Computed values

r2SCAN + spin-orbit coupling gives valence-band holes in Ga2Te2S in Imm2 a Seebeck coefficient at 900 K (doping 1e+18 per cm³) of 693 μV/K, a Seebeck coefficient at 900 K (doping 1e+19 per cm³) of 496 μV/K, a Seebeck coefficient at 900 K (doping 1e+20 per cm³) of 307 μV/K and a Seebeck coefficient at 900 K (doping 1e+21 per cm³) of 151 μV/K. DFT-r2SCAN predicts that Rh2LaP2 in P4/nmm has a volume of 17.0 Å³ per atom.